Computed values

Formula & Case & Method & Remark & ΔE$_{rxn}$ to the separated products at the best site found [eV] \\
\hline
monoclinic HfO$_2$($\bar{1}$11) bearing 2.3 terminal OH and 2.3 bridging OH per nm² (hydroxylated) & reaction O-H* + O-SiH2(NEt2)* → (O)2SiH2* + HNEt2 (later ligand exchange; following O-H* + SiH2(NEt2)2 → O-SiH2(NEt2)* + HNEt2; the grafted Si is bonded to one O of the surface), lateral cell size 1.31 nm² & HSE06-D3(BJ)//r2SCAN+rVV10 & not checked against measurements & 0.70 \\